Computed values

According to r2SCAN meta-GGA, Zn$_4$Pt$_5$Fe(110) (P4/mmm, tetragonal) (7.9 Å film) has a nearest-neighbor distance averaged over all atoms of 2.609 angstrom, a z$_{max}$ − z$_{min}$ of the slab's atomic positions of 6.297 angstrom and a minimum distance between any two atoms of 2.571 angstrom.